Computed values

According to PBE0, trigonal KN3 (No. 152) has an enthalpy of formation of -0.04 eV/atom. Measurements on KN3 (I4/mcm) find a formation enthalpy of -0.33 kcal/mol. According to HSE06 hybrid DFT, monoclinic Sm2(CN2)3 (No. 12) (remark: 4f levels left out) has a theoretical minimum direct band gap of 3.79 eV. At the HSE06 hybrid DFT level, tetragonal B2O3 (No. 92) shows an enthalpy of formation of -2.42 eV/atom. In experiments on B2O3 (hexagonal, P3121), the formation enthalpy is -1273.5 kJ/mol (298 K). At the r²SCAN+rVV10 level, orthorhombic KAuO2 (No. 71) shows a decomposition energy (negative if stable) of 35 meV atom⁻¹.